Calculated properties

We ran RPA@r2SCAN on Hf₅RhCo₄ (P4/mmm) and found that its formation energy is -0.42 eV per atom.

When Ni7Al2 (P-3m1) is calculated with DFT (PBEsol), the formation energy is -0.33 eV per atom.

When FeInSi2 (Cmcm) is calculated with DFT (PBEsol), the formation energy is -0.16 eV per atom.

When Cu₅Co₂Ni₅ (C2/m) is calculated with DFT (r2SCAN), the formation energy is 0.08 eV per atom.

When Au₆ZnGa (P6̄m2) is calculated with PET-OMAD-S (machine-learned potential), the formation energy is -0.12 eV per atom.

We ran DFT (r2SCAN) on ZrTiSi₃ (Cmmm) and found that its formation energy is -0.35 eV per atom.

We ran MS1 on Ga₄B₃As₇ (R3m) (remark: doubtful: it includes the strain energy of another functional's geometry) and found that its formation energy is -0.04 eV per atom.

When CdHfRh4Zn2 (P4/mmm) is calculated with DFT (LDA) (remark: doubtful: it includes the strain energy of another functional's geometry), the formation energy is -0.55 eV per atom.

When Co2Mn3 (C2/m) is calculated with MACE-MPA-0 (machine-learned potential) (remark: not the ground state), the formation energy is -0.02 eV per atom.

We ran DFT (LDA) on NaTi₂Cl₆ (P3̄1m) (remark: doubtful: it includes the strain energy of another functional's geometry) and found that its formation energy is -1.80 eV per atom.

We ran DFT (PBEsol) on InAlPSb (R3m) (remark: doubtful: it includes the strain energy of another functional's geometry) and found that its formation energy is -0.14 eV per atom.

When Ca₂Ni₄AgBi₃ (P4̄m2) is calculated with DFT (PBEsol), the formation energy is -0.23 eV per atom.

When SnTi2Te3Se3 (P3m1) is calculated with HSE06+D3(BJ) (remark: doubtful: it includes the strain energy of another functional's geometry), the formation energy is -0.73 eV per atom.

When Ta₃WS₆ (R3) is calculated with DFT (PBEsol), the formation energy is -0.87 eV per atom.

We ran OFR2 on Ti₃Te₄ (R3̄m) (remark: doubtful: it includes the strain energy of another functional's geometry) and found that its formation energy is -0.50 eV per atom.

We ran MACE-MPA-0 (machine-learned potential) on AlHfTaO6 (P42nm) and found that its formation energy is -3.27 eV per atom.

When Ga₄N₃F₃ (Cm) is calculated with DFT (r2SCAN), the formation energy is -1.27 eV per atom.

We ran WC on AuAgPd₂In (R3m) (remark: doubtful: it includes the strain energy of another functional's geometry) and found that its formation energy is -0.07 eV per atom.

When K5LiSbAs (R3m) is calculated with DFT (PBEsol), the formation energy is -0.39 eV per atom.

When AgRuNi₂C (P4/mmm) is calculated with MACE-MPA-0 (machine-learned potential), the formation energy is 0.26 eV per atom.

We ran DFT (LDA) on C₂₂H₁₂S₄ (P1̄) (remark: doubtful: the cell isn't fully relaxed) and found that its formation energy is 0.03 eV per atom.

When HfTaNbWSi2 (Amm2) is calculated with hybrid DFT (HSE06) (remark: doubtful: it includes the strain energy of another functional's geometry), the formation energy is -0.55 eV per atom.

We ran SevenNet-0 (machine-learned potential) on BaYAlO₄ (Imma) and found that its formation energy is -2.89 eV per atom.

When BiScO₃ (bismuth scandate) (R3m) is calculated with DFT (PBEsol), the formation energy is -2.35 eV per atom.